Crystal & Symmetry & Functional & Result \\
\hline
CaEuCu$_2$Sb$_2$ & P$\bar{3}$m1, trigonal & r2SCAN & mean Bader basin volume (Ca) 14.5 Å³; mean Bader basin volume (Eu) 21.0 Å³; mean Bader basin volume (Cu) 19.1 Å³; mean Bader basin volume (Sb) 35.2 Å³ \\
Tm$_2$OS$_2$ & P2$_1$/c, monoclinic & r2SCAN & mean Bader basin volume (Tm) 13.6 Å³; mean Bader basin volume (O) 12.5 Å³; mean Bader basin volume (S) 26.0 Å³ \\